Simulation summary

| Compound | Space group | System | Method | Remark | Result |
|---|---|---|---|---|---|
| Pd5ZnP(101) surface | P4/mmm | terminated by a half-occupied layer of Pd, with Pd and Pd beneath | r2SCAN | - | specific surface energy 1.51 J/m^2 |
| MgCd2S3 | Imm2 | nitrogen substitutional on sulfur, site 2b at 0 0.5 0.27, in the growth that favours it most | r2SCAN with HSE06 band edges | further charges may be stable | formation energy (E_F = E_g/2) 2.78 eV |
| barium pentatitanate | P2_1/c | nitrogen substitutional on oxygen, site 4e at 0.48 0.24 0.24 | r2SCAN with HSE06 band edges | further charges may be stable | unpaired-electron count n_unp at a net charge of +3 0.00; unpaired-electron count n_unp at a net charge of +2 1; unpaired-electron count n_unp at a net charge of +1 0.00; unpaired-electron count n_unp at a net charge of -1 0.00 |
| cubic Sc2O3 | Ia-3 | N on O's site next to interstitial H | HSE06 | N_O–H_i(+5) may not be converged | M_tot (q = +5) 1 μ_B |
| BaIr2In9 | P6/mmm | (10-10) surface, ending in half a plane of BaIn over 2 In | r2SCAN | - | mean of the two principal surface stresses (tension positive) 0.5 N/m |
| Ca3ScAl8(10-11) surface | R3m | terminated by a half-occupied layer of Al, with Ca, 3 Al, Ca, Al and Sc beneath | r2SCAN | - | work function φ 3.38 eV |
| wolframite InTaO4 | P2/c | Cl on O's site, site 4g at 0.24 0.12 0.6 | HSE06 | further charges may be stable | (-/+) transition level above the valence band 4.74 eV; (-/+) transition level below the conduction band 0.56 eV |
| AgZn2AlSe4 | I-42m | zinc-site vacancy | r2SCAN with HSE06 band edges | further charges may be stable | unpaired-electron count n_unp at a net charge of +2 0.00; unpaired-electron count n_unp at a net charge of 0 2; unpaired-electron count n_unp at a net charge of -1 1; unpaired-electron count n_unp at a net charge of -2 0.00 |